formula  space group  case  functional  remark  result
MnZn(110) surface  Pm-3m  thickness t = 6.2 Å  GGA-PBEsol  -  density of states within about 0.2 eV of the Fermi energy 0.864 states/eV per atom; maximum atom-resolved spin moment 3.279 Bohr magnetons
CoCu  C2/m  (100) surface, 8.2 Å film  GGA-PBE  -  density of states within about 0.2 eV of the Fermi energy 0.896 states/eV per atom; spin polarisation of the electronic states near the Fermi level -63.09 %; maximum atom-resolved spin moment 1.710 Bohr magnetons
Heusler AlRu2Ti(110) surface  -  thickness t = 4.3 Å  GGA-PBEsol  -  density of states within about 0.2 eV of the Fermi energy 1.126 states/eV per atom
HfNiSi2  Pmn21  (100) surface, 3.8 Å film  GGA-PBEsol  -  density of states within about 0.2 eV of the Fermi energy 0.416 states/eV per atom
WMo2AlN4  Cm  (010) surface, 7.7 Å film  GGA-PBE  -  density of states within about 0.2 eV of the Fermi energy 0.432 states/eV per atom
Al2CoCu  -  (110) film, ~10 Å thick, outermost Al replaced by Sn  GGA-PBEsol  -  density of states within about 0.2 eV of the Fermi energy 0.543 states/eV per atom
Mo2W(010) surface  Fmmm  thickness t = 8.9 Å  GGA-PBE  -  density of states within about 0.2 eV of the Fermi energy 0.910 states/eV per atom
Ir2Ru(0001) surface  P-3m1  thickness t = 20.1 Å  GGA-PBEsol  -  density of states within about 0.2 eV of the Fermi energy 1.020 states/eV per atom
ordered W0.5Mo0.5Si2(110) surface  Cmme  thickness t = 5.9 Å  GGA-PBEsol  -  density of states within about 0.2 eV of the Fermi energy 0.446 states/eV per atom
β1-NiZn  -  -  DFT-LDA  -  density of states within about 0.2 eV of the Fermi energy 0.294 states/eV per atom
GeMoSi(010) surface  P2_1/m  thickness t = 5.1 Å  GGA-PBE  -  density of states within about 0.2 eV of the Fermi energy 0.593 states/eV per atom
Br4LaNd  C2/m  -  DFT-LDA  doubtful  density of states within about 0.2 eV of the Fermi energy 1.988 states/eV per atom; spin polarisation of the electronic states near the Fermi level 83.04 %
ferrite (Fe)  -  (001) facet, thickness t = 4.2 Å  GGA-PBEsol  -  density of states within about 0.2 eV of the Fermi energy 1.244 states/eV per atom; spin polarisation of the electronic states near the Fermi level -70.15 %; maximum atom-resolved spin moment 2.917 Bohr magnetons
Li2GaPTe  P4/mmm  -  r2SCAN meta-GGA  -  density of states within about 0.2 eV of the Fermi energy 0.246 states/eV per atom
PtCu3  Pm-3m  (111) surface, 10.8 Å film  r2SCAN meta-GGA  doubtful  density of states within about 0.2 eV of the Fermi energy 0.386 states/eV per atom
Fe2Mn(0001) surface  P-3m1  thickness t = 11.9 Å  GGA-PBEsol  doubtful  density of states within about 0.2 eV of the Fermi energy 1.249 states/eV per atom; spin polarisation of the electronic states near the Fermi level 3.16 %; maximum atom-resolved spin moment 2.695 Bohr magnetons
AgAl  P-6m2  -  r2SCAN meta-GGA  -  density of states within about 0.2 eV of the Fermi energy 0.232 states/eV per atom; average v_F 10.40 10⁵ m/s
B12Zr(001) surface  Fm-3m  thickness t = 7.4 Å  GGA-PBEsol  -  density of states within about 0.2 eV of the Fermi energy 0.226 states/eV per atom
PdNiGe2  P21/m  (010) surface, 7.0 Å film  rev-vdW-DF2  doubtful  density of states within about 0.2 eV of the Fermi energy 0.423 states/eV per atom
Cl6Tl2W(111) surface  Fm-3m  thickness t = 11.6 Å  r2SCAN+SOC  -  density of states within about 0.2 eV of the Fermi energy 1.085 states/eV per atom
CuGaSb2Se5  P3m1  sheet, thickness 1 layer  PBE+D3(BJ)  -  density of states within about 0.2 eV of the Fermi energy 0.201 states/eV per atom
Co2C  Pnnm  (100) surface, 6.5 Å film  GGA-PBEsol  -  density of states within about 0.2 eV of the Fermi energy 0.999 states/eV per atom; spin polarisation of the electronic states near the Fermi level -51.69 %; maximum atom-resolved spin moment 0.819 Bohr magnetons
B2 HfRu  Pm-3m  -  r2SCAN meta-GGA  -  density of states within about 0.2 eV of the Fermi energy 0.190 states/eV per atom; average v_F 7.986 10⁵ m/s
epsilon-FeSi-type NiSi  -  -  r2SCAN meta-GGA  -  density of states within about 0.2 eV of the Fermi energy 0.311 states/eV per atom